Calculated properties

Formula, Space group, Case, Theory, Remark, Result, experiment
FeB-type titanium monosilicide, -, -, the RPA on formation and cohesion (on r²SCAN's orbitals), -, cohesive energy by the RPA 5.22 eV per atom, -
Nb5C2, C2/c, (31-1) surface, LDA, -, work function 3.55 eV, -
CsCuSe4, "P2_12_12_1, #19", -, r²SCAN, -, density 4.69 g/cm³; energy above competing phases -6 meV/atom; cohesive energy 2.96 eV/atom, -
Ca2ScSbO6, P21/c, -, "the study of doping limits (r²SCAN, against HSE06's band edges)", -, n-type doping limit below the conduction-band bottom 1.62 eV; p-type doping limit above the valence-band top 1.57 eV, -
NaGaO2, Pna21, -, r²SCAN+rVV10, -, "density-of-states mass of the electrons 0.37 mₑ; density-of-states mass of the holes 3.86 mₑ; electrons' least distance to the next band, among the states near their edge 3.40 eV; electron mass in the lightest direction 0.36 mₑ; electron mass in the heaviest direction 0.39 mₑ; distance from the electrons' edge to the other spin's 0.00 eV", -
half-Heusler TiPtGe, "F-43m, #216", -, r²SCAN, -, net moment 0.00 μB per atom, -
Mg4TiN4, "Cmcm, #63", -, r²SCAN+rVV10, -, bulk modulus 139 GPa, -
pyrochlore Cd2Ru2O7(110) surface, -, -, r²SCAN, -, surface energy 1.32 J/m², -
NiSn15Te16, "R3m, #160", -, r²SCAN+rVV10, -, energy of formation -0.24 eV per atom, -
CaNiTeO6, "P312, #149", -, r²SCAN+U, -, net moment 0.00 μB per atom, -
Ti30V6C36N, Cm, no spin, r²SCAN, -, energy of formation -0.89 eV per atom, -
Fe2(SO4)3, P21/c, -, r²SCAN+U, -, density 3.18 g/cm³; energy above competing phases -155 meV/atom, Fe2(SO4)3 (phase not stated): density = 3.1 g/cm³ (given as specific gravity)
SrPd6As4, "P-6m2, #187", -, RPBE, +3.37 eV and +3.36 eV on other faces, adsorption energy of C by RPBE 3.62 eV, -
CaHfSb2, "R-3m, #166", -, r²SCAN, -, energy of formation -0.91 eV per atom, -
AgCd2GaSe2S2, Cm, -, G0W0@r²SCAN (with r²SCAN's spin-orbit coupling added), -, theoretical excess of the least direct gap over the band gap by G0W0 with spin-orbit coupling 0.00 eV, -
Fe3Al3Sn2(010) surface, "P-1, #2", -, RPBE, -, adsorption energy of O by RPBE -0.67 eV; adsorption energy of N by RPBE -0.35 eV; adsorption energy of N less that of O by RPBE 0.323 eV, -
orthorhombic strontium metaplumbate(100) surface, "Pnma, #62", -, r²SCAN+rVV10, about 1.3 eV less on a face of like energy, semilocal electron affinity 5.70 eV; semilocal ionisation energy 6.73 eV, -
Fe3CoAl4, "P4/mmm, #123", non-spin-polarized, r²SCAN, -, density 6.09 g/cm³; cohesive energy 4.33 eV/atom; states at Fermi level 1.113 per eV per atom, -
hexagonal Rb3Bi(11-26) surface, -, -, r²SCAN+rVV10, perhaps lowered by a distortion, surface energy 0.29 J/m², -
δ′-strontium metasilicate, -, C(i), "the study of a defect (r²SCAN, against HSE06's band edges)", -, "defect's formation energy in mid-gap, under the growth that favours it 5.18 eV; interstitial's formation energy in mid-gap, from its element 5.18 eV", -
orthorhombic barium metasilicate, -, -, "diffusion Monte Carlo on cohesion (with LDA's fixed nodes, against r²SCAN)", -, correction by diffusion Monte Carlo to the cohesive energy -0.02 eV per atom, -
FeNiCuGe2(010) surface, "Pmma, #51", -, r²SCAN, -, surface energy 1.43 J/m², -
Ti6Ga2C, "P4/mmm, #123", -, GGA-PBEsol, -, shear modulus 81 GPa; Young's modulus 205 GPa, -
NaCu6In6, "Immm, #71", -, r²SCAN, -, density 8.03 g/cm³; energy above competing phases 20 meV/atom; cohesive energy 3.06 eV/atom; states at Fermi level 0.36 per eV per atom, -